Q: What does r²SCAN give for MgSc6Se8 [Fm-3m]?
A: The d_NN(Mg–Se) is 2.71 Å and the d_NN(Sc–Se) is 2.72 Å.

Q: What does r²SCAN give for Ag5Au6Al [#65]?
A: The d_NN(Au–Al) is 2.80 Å and the d_NN(Ag–Au) is 2.82 Å.